- Lu₃Sb₅O₁₂ in I4̄3m, #217, lattice parameters set to Eu₃Sb₅O₁₂ values: r²SCAN0 calculated smallest direct gap 5.319 eV
- BN, isolated sheet, strained +1% along both in-plane axes: DFT-PBE (remark: without LO-TO splitting) top optical phonon 1287 cm⁻¹
- Sr₃NiVO₇ in I4mm, #107: PBE+U lattice constant a 3.846 Å, lattice constant c 21.06 Å
- Ga6O in R-3m: DFT-r2SCAN volume 20.5 Å³ per atom